DFT results

## Ta2WCN2 (No. 1)
HSE06 results
density of states within about 0.4 eV of the Fermi level: 0.107 states/eV per atom

## VSn, slab cut parallel to the (10-11) plane, approximately 8 Å thick, with Ge on the outermost Sn sites
PBEsol results
density of states within about 0.2 eV of the Fermi level: 0.769 states/eV per atom
spin polarisation near the Fermi level: -2.71 %
largest spin moment on one atom: 0.648 μB

## KCNSe (P21/c), Na substituting for K, 1 in 8
B1WC results
calculated widest gap near the Fermi level: 4.751 eV
calculated gap between filled and empty levels: 4.751 eV

## Sr2MgIn2 (No. 127)
PBEsol results
density of states within about 0.2 eV of the Fermi level: 0.846 states/eV per atom
shear modulus (Hill average): 18.70 GPa
Young's modulus (Hill average): 46.80 GPa
elastic constant C11: 52.84 GPa
elastic constant C12: 16.38 GPa
elastic constant C13: 23.64 GPa

## InGaSe2 (No. 156), neutral selenium vacancy defect (site 4 of 4), pure-element reservoirs, 32-atom supercell
r2SCAN+rVV10 results
remark: doubtful: it includes the strain energy of another functional's geometry
defect formation energy: 3.29 eV

## Ba2ScP2 (C2/c)
MS0 results
density of states within about 0.4 eV of the Fermi level: 0.591 states/eV per atom

## Zn3Se2Te (I-4m2)
PBEsol results
bulk modulus: 59 GPa

## Ga6AlAs4Sb3 (Cm), neutral Ga vacancy (site 6 of 6), 42-atom cell, from the pure elements
r2SCAN results
remark: doubtful: it includes the strain energy of another functional's geometry
defect formation energy: 2.94 eV

## Zn5CdS2SeTe3 (No. 8)
PET-OMat-S (machine-learned potential) results
volume: 26.3 Å³ per atom

## barium titanate (BaTiO3) (No. 11), (001) surface plane, thickness t = 18.9 Å
vdW-DF results
ionization potential: 4.91 eV

## Ti4RhAg (110) surface (No. 123), thickness t = 6.4 Å
SevenNet-0 (machine-learned potential) results
surface energy: 1.65 J/m²

## Sc5TiAs6 (No. 12), neutral scandium vacancy defect (site 2 of 3), simulation box of 36 atoms
r2SCAN results
density of states within about 0.4 eV of the Fermi level: 0.215 states/eV per atom